Compound; Space group; Case; Theory; Remark; Result
Zr3Ti3Ge2P; P-62m, no. 189; -; r²SCAN+SOC; -; density of states within about 0.4 eV of the Fermi level 0.430 states/eV per atom
Ba-Pd-Zn-Ga compound Ba2Pd4Zn3Ga; P-4m2, no. 115; neutral Ga self-interstitial, periodic cell with 30 atoms; r2SCAN meta-GGA; doubtful: a reported test of magnetic order or of stability may not show what is said of it; largest shift of a host atom 1.094 Å
strontium palladium silver silicide SrPdAgSi2; I-4m2, no. 119; (100) face, film 4.3 angstroms in thickness; r2SCAN meta-GGA; -; "mean distance to the nearest neighbour 2.519 Å; distance between the film's outermost nuclei 2.929 Å; shortest distance between two atoms 2.323 Å"
strontium magnesium nitride Sr6Mg2N; Fm-3m, no. 225; neutral vacant Sr site, 36-site supercell, all Δμ = 0 relative to the elemental phases; optB88-vdW; doubtful: it includes the strain energy of another functional's geometry; formation energy 1.0 eV
V10Ga6C; P-31m; Ta substituting for V (site 1 of 3), 1 in 20; r2SCAN meta-GGA; -; "lattice constant a 7.317 Å; lattice constant c 4.910 Å; mean distance from the doped site to its 8 nearest neighbours 2.593 Å; change in volume per atom 1.518 %"
Mg-Sc-Ni compound MgSc5Ni4; P4/mmm, no. 123; (110) face, film 4.5 angstroms in thickness; r2SCAN meta-GGA; -; density of states within about 0.2 eV of the Fermi level 0.839 states/eV per atom
Cs2TeI4; I4/mmm, no. 139; Bi atom occupying a Te lattice site, 1-in-4 replacement; optB88-vdW; doubtful: it includes the strain energy of another functional's geometry; substitution energy -0.4 eV
yttrium scandium indium nitride YSc2In3N6; Pmmm, no. 47; C atom occupying a N lattice site (next to 2 In and 4 Sc), 1-in-12 replacement; r2SCAN meta-GGA; -; "theoretical widest gap near the Fermi level 0.352 eV; theoretical gap between filled and empty levels 0.000 eV"
manganese titanium selenide Mn2TiSe4; Cm, no. 8; -; r2SCAN meta-GGA; -; formation energy -1.0 eV per atom
In4GaAs2Sb3; Imm2; (010) surface, 8.9 Å film; HISS; -; electron affinity 4.1 eV
tantalum vanadium carbide Ta5VC3; P3m1, no. 156; neutral antisite vanadium on the Ta sublattice (site 3 of 5), 36-site supercell, all Δμ = 0 relative to the elemental phases; DFT (PBEsol); -; formation energy 0.4 eV
HfTaS2Se2; P3m1, no. 156; neutral antisite S on the Se sublattice (next to 3 Hf), periodic cell with 24 atoms; mBEEF; -; density of states within about 0.4 eV of the Fermi level 0.338 states/eV per atom
CoNiCu; P4mm; (110) surface, 6.9 Å film; r2SCAN meta-GGA; -; "density of states within about 0.2 eV of the Fermi level 0.821 states/eV per atom; spin polarisation near the Fermi level -69.08 %; largest spin moment on one atom 2.087 μB"
LuScH2O2Se2; Pm, no. 6; -; r2SCAN meta-GGA; -; volume 15 Å³ per atom
Ir-Co compound Ir5Co4; I4/mmm, no. 139; (110) face, film 11.0 angstroms in thickness; optB88-vdW; "not the ground state; doubtful"; work function 4.8 eV
Rh2Ni2AsP; P4mm; -; HSE06 hybrid DFT; -; volume 12 Å³ per atom
wurtzite-derived BeSiN2; -; (010) face, film 14.4 angstroms in thickness; DFT (PBEsol); -; ionization potential 6.4 eV
SbSeCl; R-3m, no. 166; -; rVV10; -; hole mass (harmonic mean over directions) 0.492 m_e
Cd3Zn3Se5Te; P3m1, no. 156; Ga atom occupying a Zn lattice site (site 2 of 3), 1-in-12 replacement; r2SCAN meta-GGA; doubtful: the moment doesn't fit the electron count, so bands are partly filled on this k-mesh; "theoretical widest gap near the Fermi level 0.384 eV; theoretical gap between filled and empty levels 0.000 eV"
Sc6ON4; C2/m, no. 12; -; DFT (PBEsol); -; formation energy -2.1 eV per atom
BaBOF3; P2_1/c, no. 14; Ge atom occupying a B lattice site, 1-in-8 replacement; MGGAC; -; "net spin moment of the cell 1.025 μB; largest spin moment on one atom 0.368 μB"
LaPt4Zn; F-43m; -; r2SCAN meta-GGA; -; lattice constant a 7.614 Å
Ca-Ga-Al compound CaGa3Al; I4mm, no. 107; (100) face, film 13.0 angstroms in thickness; r2SCAN meta-GGA; -; surface energy 0.7 J/m²
Sr2SiGeF2; Cm, no. 8; -; r2SCAN meta-GGA; -; "hole mass (harmonic mean over directions) 1.021 m_e; energy of mixing from SrGeF and SrSiF in the R-3m structure 4.537 meV/atom"